Simulation summary

LDA predicts that a sheet of Sn2GeSSe5 (Cm) (2 layers) (remark: doubtful) has a CBM depth below vacuum of 5.83 eV.

PBEsol predicts that a C40 vanadium disilicide(0001) slab (No. 180) (8.5 Å film) has a net spin moment of 0.21 Bohr magnetons per atom.

PBEsol gives a chalcopyrite zinc tin arsenide(110) slab (4.1 Å film) a nearest-neighbor distance averaged over all atoms of 2.465 Å, a film thickness measured between the outermost atomic centers of 2.744 Å and a smallest interatomic separation of 2.404 Å.

HSE06 gives an Y_Zr center (site 1 of 2) in ordered Hf₀.₂₅Zr₀.₇₅O₂ (No. 115) (16.7% Y) a calculated max. energy gap near EF of 5.319 eV, a calculated energy gap between occupied and unoccupied states of 0.000 eV, a total spin moment ms of the cell of 1 Bohr magnetons and a maximum local spin moment of 0.128 Bohr magnetons.

PBE+D3(BJ) gives an As_S center (site 2 of 3) in TaPtS₃Se (No. 156) (1 in 12) a lattice parameter a of 3.486 Å, a unit-cell edge length c of 10.84 Å, an average distance from the impurity site to the 3 nearest atoms of 2.473 Å and an atomic volume change ΔΩ/Ω0 of -0.711 %.

LDA predicts that Sr₂TiRuO₆ (No. 123) has a lattice parameter a of 5.477 Å and a unit-cell edge length c of 3.813 Å.

r2SCAN predicts that YTaC₂ (No. 166) has a D(E) averaged from about 0.4 eV below to about 0.4 eV above EF of 0.162 states/eV per atom.

LAK predicts that the (11-20) surface of BiSb (R3m) (4.4 Å film) (remark: doubtful: the gap is so narrow that the bands may be crossed or inverted) has a calculated Eg^dir of 0.561 eV.

PBE+D3(BJ) gives W3VS8 (Pmm2) a volume of 17.1 Å3/atom.

PBE gives CaFeCoAs₂ (No. 119) a lattice parameter a of 3.890 Å, a unit-cell edge length c of 11.17 Å, a crystal density of 5.988 g/cc, a nearest-neighbor distance averaged over all atoms of 2.484 Å and a smallest interatomic separation of 2.319 Å.

PBE predicts that a v_Ta (q = 0) center in HfTaN₂ (No. 187) (36-atom cell, from the pure elements) has a formation energy E_f of 2.20 eV.

LAK predicts that hexagonal ReB2 (P63/mmc) has a D(E) averaged from about 0.4 eV below to about 0.4 eV above EF of 0.199 states/eV per atom.

PBEsol gives a Ti_Si (q = 0) center (next to 4 Si, 2 Ti and 2 Zr) in ordered Zr₀.₂₅Ti₀.₇₅Si₂ (No. 38) (36-atom cell) a D(E) averaged from about 0.4 eV below to about 0.4 eV above EF of 0.384 states/eV per atom.

PBEsol gives an In_Ag (q = 0) center in chalcopyrite silver indium diselenide (No. 122) (32-atom cell) an average outward breathing displacement of the defect's nearest neighbours of 0.070 Å and a largest host-atom relaxation distance of 0.123 Å.

PBEsol gives a hexagonal close-packed lithium metal(0001) slab (5.1 Å film) (remark: doubtful: it includes the strain energy of another functional's geometry) a surface energy per unit area of 0.54 J/m2.

PET-OMat-S (machine-learned potential) gives a HfTaNbC₃(110) slab (No. 107) (6.7 Å film) a surface energy per unit area of 1.36 J/m2.

rVV10 gives an Al_Ge center (site 2 of 4) in ordered GeS₀.₂₅Te₀.₂₅Se₀.₅ (No. 6) (1 in 16) (remark: doubtful) a total spin moment ms of the cell of 0.101 Bohr magnetons and a maximum local spin moment of 0.010 Bohr magnetons.

MACE-MPA-0 (machine-learned potential) predicts that CoPdGe₂ (No. 4) (remark: without LO-TO splitting) has a highest optical phonon frequency at Γ of 244 1/cm.

r2SCAN predicts that a sheet of MoO3-II (P21/m) (3 layers) has a harmonic average of the effective mass of holes over crystal directions of 1.161 m_e.

LDA predicts that pyrite-type SnO2 (Pa-3) has a polycrystalline shear modulus in the Voigt-Reuss-Hill approximation of 117.1 GPa, an E_VRH of 297.1 GPa, an elastic stiffness coefficient c11 of 361.2 GPa, an elastic stiffness coefficient c12 of 140.6 GPa, an elastic stiffness coefficient c44 of 121.8 GPa and a νH of 0.269. Experimentally, SnO2 (P42/mnm) has a Young's modulus of 233 GPa and a Poisson's ratio of 0.29 (298 K). Experimentally, SnO2 (rutile, P42/mnm) has a shear modulus of 101.67 GPa (298 K, Hill average from single-crystal constants, ultrasonic pulse).

r2SCAN predicts that a v_O (q = 0) center in a sheet of NbO₂ (niobium dioxide) (under +1% of biaxial strain in its plane, 36-atom cell) (remark: doubtful) has a D(E) averaged from about 0.4 eV below to about 0.4 eV above EF of 0.327 states/eV per atom.

PBEsol predicts that an isolated sheet of Ge₂SiH has a lattice parameter a of 6.855 Å, a unit cell dimension b of 6.855 Å and a height difference Δz between the highest and lowest atoms of 10.33 Å.

PBE gives a v_In (q = 0) center in ordered InP₀.₅As₀.₅ (No. 115) (32-atom cell) an average outward breathing displacement of the defect's nearest neighbours of -0.190 Å and a largest host-atom relaxation distance of 0.336 Å.

PBEsol gives a (001) surface slab of MgCuAl₂ (about 14 Å thick, with Ge for the outermost Al) a D(E) averaged from about 0.2 eV below to about 0.2 eV above EF of 0.305 states/eV per atom.

r2SCAN predicts that molybdenum-site vanadium in ordered W₀.₅Mo₀.₅O₃ (No. 99) (1 in 4) (remark: doubtful: it includes the strain energy of another functional's geometry) has a substitutional energy of 0.78 eV.

HSE06+D3(BJ) gives InGaPAs (Cm) a calculated max. energy gap near EF of 0.870 eV and a calculated energy gap between occupied and unoccupied states of 0.870 eV.

HSE06 predicts that Y₃In₂N₅ (No. 166) has a calculated E_gap of 2.49 eV.

LDA gives a (001) surface slab of W₂Re (about 13 Å thick ({110} on the underlying cubic axes)) a workfunction of 5.18 eV.

vdW-DF-C09 gives an Y_Sr center in cubic strontium fluoride (No. 225) (1 in 8) (remark: doubtful: it includes the strain energy of another functional's geometry) a substitutional energy of 2.28 eV.

SevenNet-l3i5 (machine-learned potential) gives AgCuNiSn (No. 31) a heat of formation of -0.02 eV per atom.

LDA gives NbVN₂ (No. 25) (remark: doubtful: it includes the strain energy of another functional's geometry) a heat of formation of -1.50 eV per atom.

PBEsol predicts that ordered Ge₀.₅Si₀.₅O₂ (No. 14) has a volume of 8.6 Å3/atom.